Calculations on an O atom (neighbours Ga at 1.93 Å (which has 4 O), In at 2.16 Å (5 O), In at 2.17 Å (6 O), In at 2.34 Å (6 O); 2.5 Å from the defect) at an O vacancy (charge 0; the missing O was bonded to 3 In and 1 Ga; nearest metals In at 1.8 Å, In at 2.0 Å, In at 2.2 Å, Ga at 2.4 Å and Ga at 3.3 Å) in amorphous InGaZnO4 (1 eV broadening, energy scale calibrated to ZnO's measured peak) with LAK with a full core hole on r²SCAN geometries (remark: not checked against measurements; a learned potential made the glass) yield an O K-edge absorption intensity at the top of peak 1 of 3 (as a cross section) of 1.06 Mb, an O K-edge XANES peak height (absolute cross section, 2nd of 3 peaks) of 0.71 Mb and an O K-edge XANES peak cross-section (peak 3 of 3) of 0.67 Mb.
With HSE06-D3(BJ)//r²SCAN+rVV10 with a CCSD(T) cluster correction, we obtain for the etch step (*O)3Si(NH2) + HCl(g) → (*O)2SiCl(NH2) + *OH (HCl breaking the Si-O back bond) on (101) surface of α-cristobalite SiO2 with a single-silanol density of 4.9 nm⁻² (1.63 nm² cell) (remark: not checked against measurements) an E_ads of the reactant (negative if bound) of -0.38 eV and an energy change on forming the product from the separated reactants of 1.13 eV.
Calculations on the etch step (*Si)2(*SiH)Si(NH2) + HF(g) + H2O(g) → (*Si)2SiF(NH2) + *SiH2 + H2O(g) (HF breaking the Si-Si dimer bond, with H2O as the proton's relay) on Si(100)-(2×1), with one NH2 and one H on each dimer, and every NH2 on the same side of the row (1.18 nm² cell) with r²SCAN+rVV10 (remark: its k-points omit Γ, so the gap may be too wide) yield a highest occupied level of the slab relative to the vacuum level before reaction of -4.54 eV, a lowest unoccupied level of the slab relative to the vacuum level before reaction of -3.02 eV and a slab HOMO energy vs. vacuum after reaction, with any gas-phase product removed of -4.52 eV.
With harmonic transition-state theory on RPBE//rev-vdW-DF2, we obtain for the reaction Ru(C6H6)(chd)* → Ru(cyclo[CCHCHCHCHCH])(chd)* + H* on Ru(10-11) (chd: 1,3-cyclohexadiene) a 200 °C forward rate constant, log10(k/s⁻¹) of 5.9, a 300 °C forward rate constant, log10(k/s⁻¹) of 7.2, a 400 °C forward rate constant, log10(k/s⁻¹) of 8.2, a log10 of the reverse rate constant in s⁻¹ at 300 °C, per site at unit coverages of -12.3 and a log10 γ at 300 °C, γ = reaction probability per gas-surface collision of -9.8.
With DFT (PBEsol), we obtain for the band of the Si-O stretch of O bonded to two Al and Si (mixed with the skeletal bend at Si bonded to three C and O; one mode per cell) at the reacting site after the step O-H* + SiMe3Cl → O-SiMe3* + HCl on (0001)-oriented α-Al2O3 with a hydroxylated surface (15.3 bridging OH sites/nm²) (1.4 nm² cell) (remark: not checked against measurements; the product may have lower forms; rough, from few k-points) an infrared band strength per cell, summed over the two in-plane axes of 67 km/mol.
Calculations on RuO4 on Si0.5Ge0.5(100)-(2×1):H, one H on every dimer atom (coverage 0.82 per nm², intact) with RPBE-D3//r²SCAN+rVV10 (remark: not checked against measurements; the gap nearly closes, so it's sensitive to the cell and method; one random arrangement of the alloy; at best metastable, as a reacted form is lower in r2SCAN+rVV10; a bond of the surface opens) yield a ΔE_ads (negative means binding) of -2.67 eV.
With r²SCAN on HSE06 geometries, we obtain for v_Ge in alpha-quartz GeO2 [P3121, No. 152] (charge -3, spin 1/2, about C1 symmetry, nucleus: O with 2 Ge at 1.74 to 1.75 Å, 2.95 Å from the atom with the most spin) (remark: this charge is never the stable one) a ¹⁷O quadrupole coupling constant of -7.20 MHz and a Voronoi spin population of the atom of 0.015 electrons.
Calculations on the reaction MoCl5 → MoCl4* + Cl* at a full inhibitor layer of ethanol (bound by EtOH + OH* → C2H5O* + H2O; 5.9 per nm²) on a-HfO2 (6.7 OH/nm²) (1.19 nm² cell, gas at 10 Pa) with transition-state theory on rev-vdW-DF2//r²SCAN+rVV10 (remark: not checked against measurements; from a constrained structure, not a true saddle; one patch of a glass that a learned potential made; with estimated vibrations) yield a log10(k/s⁻¹) from the adsorbed state at 400 °C of -1.0.
With B2GP-PLYP-D3(BJ)//ωB97X-D3(BJ), we obtain for gaseous MgBr2 (name: magnesium dibromide) a first vertical ionization energy of 10.57 eV.
Calculations on a Hf atom (bonded to 6 O at 1.98 to 2.51 Å; 2.5 Å from the defect's centre; 2.5 Å into the amorphous HfO2 from the interface) at interstitial H (charge +1; 0.2 Å into the amorphous HfO2 from the interface) in a stack of amorphous HfO2/amorphous In3GaZn2O8 heterostructure with r²SCAN ΔSCF on HSE06 geometries (remark: atoms' shifts narrowly missed their lab check; one small model of the interface; the frozen core made Hf's shifts 21% too large in test molecules) yield an EB − ⟨EB⟩ for Hf 4f (average taken inside the amorphous HfO2 without the defect) of 0.62 eV.
Calculations on a free-standing 0.65 nm thick (11-20) film of Pd2Si [P-62m, No. 189] (10 atomic layers, unlike faces with the top one Pd-terminated and cut 0.44 Å above the next Pd layer, 300 K, current along [0001]) with PBEsol + non-self-consistent spin-orbit coupling on rescaled r²SCAN geometries (remark: not checked against measurements) yield a ballistic conductance per unit width at E − EF = -0.2 eV of 5.19 G₀/nm, a ballistic conductance per unit width at E − EF = -0.1 eV of 5.26 G₀/nm, a ballistic conductance per unit width at E − EF = +0.1 eV of 4.12 G₀/nm and a ballistic conductance per unit width at E − EF = +0.2 eV of 3.66 G₀/nm.
With B2GP-PLYP-D3(BJ)//ωB97X-D3(BJ), we obtain for the gas-phase dissociation Zr(OMe)4(OH2) → Zr(OMe)4 + H2O (remark: not checked against measurements) a ΔE_diss(0 K) of 0.37 eV.
With B2GP-PLYP-D3(BJ)//ωB97X-D3(BJ), we obtain for the gas-phase ion-pair formation e⁻ + Zr(NMe2)2(OH)2 → Zr(NMe2)2(OH)⁺ + OH⁻ + e⁻ (remark: not checked against measurements) an Eth (thermochemical, 0 K) of 9.14 eV.
With HSE06 hybrid DFT, we obtain for a Si atom (bonded to 3 O at 1.61 to 1.65 Å and 1 Si at 2.35 Å; 1.1 Å into the amorphous SiO2 from the interface) in a stack of SiO2 on Si(110) (model 2) (remark: one small model of the interface) a ground-state Si partial charge from intrinsic atomic orbitals of 1.47 e.